Computed values

Crystal & Theory & Remark & Thermal conductivity at 300 K from Allen-Feldman theory [W m⁻¹ K⁻¹] & Thermal diffusivity κ/(ρc) at 300 K [mm²/s] \\
\hline
amorphous Zr-Ba-O (cation ratio Zr:Ba = 62:38) & r2SCAN+rVV10 & a learned potential made the glass; this method failed its lab check; its conductivities tend to be low & 0.626 & 0.311 \\
amorphous Zn67In20Ga13 oxide & r2SCAN+rVV10 & a learned potential made the glass; this method failed its lab check; its conductivities tend to be low & 0.770 & 0.292 \\
amorphous Ta-Al-Zr-O (cation ratio Ta:Al:Zr = 65:27:8) & r2SCAN+rVV10 & a learned potential made the glass; this method failed its lab check; its conductivities tend to be low & 0.671 & 0.308 \\
amorphous boron-carbon (68 at.% B and 32 at.% C, 1.972 g/cc) & r2SCAN+rVV10 & a learned potential made the glass; this method failed its lab check; its conductivities tend to be low & 1.42 & 0.673 \\